When HCOOH(ads) → HCOO(ads) + H(ads) on Mo(321) at a Cl precoverage of 7.2 nm⁻² (in-plane cell area 1.11 nm²) is calculated with RPBE//rev-vdW-DF2 (remark: any barrier to entering the layer is left out; the top lies below the separated reactants or products), the energy of the transition state relative to the gas-phase reactant is 0.33 eV.